Calculated properties

Calculations on Hf substituting for Nb in NbCo4Ni (F-43m) (1 in 4) with PBEsol yield a substitutional energy of -0.56 eV.
Calculations on the In2Sc3Mg(110) surface (No. 123) (5.0 Å thick layer) with LDA (remark: doubtful: it includes the strain energy of another functional's geometry) yield a surface energy per unit area of 1.22 J m-2.
Calculations on a neutral Si vacancy (VSi) in AlMnSi (No. 62) (supercell size: 24 atoms) with PBEsol+DMFT yield a largest long-lived d-shell local moment in the paramagnetic state of 1.605 μ_B and a largest instantaneous d-electron local moment of 2.406 μ_B.
Calculations on the Zr3O(10-10) surface (No. 167) (4.8 Å thick layer) with PBEsol yield a surface energy per unit area of 1.95 J m-2.
Calculations on IrRuTaMg (No. 216) with LDA (remark: doubtful: it includes the strain energy of another functional's geometry) yield an enthalpy of formation of -0.52 eV atom⁻¹.
Calculations on Cr3TiTa2P3 (No. 38) with PBEsol yield a longitudinal wave speed cL in a polycrystal of 6.807 km/s, a polycrystalline shear wave velocity of 3.865 km/s and a Debye characteristic temperature from elastic data of 547.2 K.
With MACE-MPA-0 (machine-learned potential), we obtain for the NpOS(100) surface (No. 129) (7.5 Å thick layer) a surface energy per unit area of 0.86 J m-2.
With r²SCAN, we obtain for the (10-10) surface of W2Fe3Si (P63/mmc) (4.1 Å film) (remark: doubtful) a WF of 4.64 eV.
Calculations on neutral antisite Ge on the Pd sublattice (GePd) in Ni2PdWGe2 (No. 99) (24-atom supercell, referenced to the pure elements) with r²SCAN yield an E_form of 1.47 eV.
Calculations on a neutral Ge vacancy (site 4 of 5) in Sn3Ge5 (Cm) (32-atom cell) with WC yield a DOS within ~0.4 eV of EF of 0.205 states/eV per atom.
With r²SCAN, we obtain for a Ge substitutional on Cu (GeCu) in L12-ordered CuAu3 (substituted fraction x = 1/8) a cell parameter a of 4.026 Å, an average bond length at the dopant site (12 nearest neighbors) of 2.888 Å and a volume change per atom of 1.069 %.
With HSEsol, we obtain for the (100) surface of LaRuNAs (P4/nmm) (4.0 Å film) a WF of 3.22 eV.
Calculations on a neutral Rh vacancy (VRh) in Ga6RhLa (No. 123) (32-atom supercell, referenced to the pure elements) with r²SCAN yield an E_form of 2.58 eV.
With r²SCAN, we obtain for EuLiPSe4 (No. 40) a DOS within ~0.4 eV of EF of 1.195 states/eV per atom, a spin polarisation near the Fermi level of 98.11 % and a largest local spin magnetic moment μ_spin of 6.891 μ_B.
With r²SCAN, we obtain for the (11-20) surface of PtPdSi4 (R-3m) (6.1 Å film) a surface energy per unit area of 1.07 J m-2.
Calculations on AgAuZr2 (No. 123) with PBEsol yield an atomic volume of 19.0 Å3/atom.
Calculations on Ni5Fe (No. 47) with PET-OMat-S (machine-learned potential) yield a lowest ω_opt(Γ) (< 0 if imaginary) of 100.6 cm^-1.
With MS2, we obtain for an Ag substitutional on Si (AgSi) (site 1 of 2) in 4H-SiC (6.25% Ag doping) (remark: doubtful) a calculated maximum bandgap in the neighbourhood of the Fermi energy of 0.773 eV. When undoped SiC (4H, P63mc) is measured, the band gap is 3.25 eV (indirect).
With LAK, we obtain for a Zn substitutional on Co (ZnCo) in β-AlCo (substituted fraction x = 1/16) (remark: doubtful: it includes the strain energy of another functional's geometry) a substitutional energy of 1.56 eV.
With HSE06, we obtain for SnGaY2Ge (No. 8) an atomic volume of 23.5 Å3/atom.
Calculations on a neutral Pt vacancy (next to 10 Pt and 2 Sb) in Pt8Sb (I4/mmm) (27-atom cell, Sb-rich) with r²SCAN yield an E_form of 0.00 eV.
With PET-OMat-S (machine-learned potential), we obtain for the (010) surface of Mn2Pt6Ni (Fmmm) (11.3 Å film) (remark: not the ground state) a surface energy per unit area of 1.62 J m-2.
With vdW-DF3-opt1, we obtain for an As substitutional on P (AsP) in In2SrP2 (No. 166) (substituted fraction x = 1/14) (remark: doubtful: it includes the strain energy of another functional's geometry) a substitutional energy of -0.01 eV.
Calculations on a neutral O self-interstitial (O(i)) in PtHfSr2O6 (No. 12) (supercell size: 30 atoms) with PBE0+SOC yield a calculated maximum bandgap in the neighbourhood of the Fermi energy of 4.327 eV and a calculated HOMO-LUMO gap of 4.327 eV.
Calculations on the AlIrSc2(110) surface (No. 123) (4.7 Å thick layer) with r²SCAN+rVV10 yield a DOS within ~0.2 eV of EF of 0.844 states/eV per atom.
Calculations on a neutral O vacancy (next to 1 Ir) in Ba2IrO4 (I4/mmm) (35-atom cell, from the pure elements) with MACE-MPA-0 (machine-learned potential) yield an E_form of 3.91 eV.
With r²SCAN, we obtain for LaCo2 (P6/mmm) a net spin moment of 0.77 μB/atom.
Calculations on a neutral Br vacancy (VBr) in CoScCs2Br6 (No. 164) (supercell size: 30 atoms) with AM05 yield a M_tot per cell of 5 μ_B and a largest local spin magnetic moment μ_spin of 1.909 μ_B.
With HSE06, we obtain for BiHf9Si5 (No. 65) (near pair) a DOS within ~0.4 eV of EF of 0.446 states/eV per atom.
With HSE06, we obtain for CuTi3Hf3Te2 (No. 189) an atomic volume of 19.3 Å3/atom.
Calculations on a P substitutional on O (PO) in antiperovskite SnSr3O (No. 221) (substituted fraction x = 1/7) with HSE06 yield a calculated HOMO-LUMO gap of 0.000 eV.
Calculations on a Be substitutional on Al (BeAl) (next to 1 N) in Al6C3N2 (No. 166) (substituted fraction x = 1/24) with r²SCAN yield a substitutional energy of -0.05 eV.